Computed values

Nb₂CN in R-3m by r2SCAN → density ρ 7.995 g/cc, mean distance to the closest neighbouring atom 2.209 angstrom, a 3.144 angstrom, unit-cell edge length c 30.83 angstrom, average bond length from Nb to its 6 closest atoms 2.224 angstrom